Simulation summary

acetone adsorbed on bare TiN(100), coverage 0.86 per nm², intact
functional: vdW-DF2
length of the shortest adsorbate-to-surface O-Ti bond: 1.85 angstrom